First-principles data

Compound	Space group	Case	Method	Remark	Result
tetragonal Hf2IrRhCo2Ga2	P-4m2, #115	-	r2SCAN	doubtful: it includes the strain energy of another functional's geometry	excess enthalpy over a mechanical mixture of F-43m HfRhCoGa and F-43m HfIrCoGa -1.683 meV/atom
HfTa5Mo4	P4/mmm	-	r2SCAN+rVV10	-	N(E) within ~0.2 eV of EF 0.882 states/eV per atom
(110)-oriented half-Heusler TiIrAs surface	-	slab thickness = 4.2 Å	r2SCAN	-	valence band maximum below the vacuum level 4.10 eV
Y5P4S	-	thin film exposing the (100) face, parent-cubic {310} orientation, thickness of about 9 Å, with replacement of the outermost yttrium by lanthanum	MS1	-	N(E) within ~0.2 eV of EF 0.214 states/eV per atom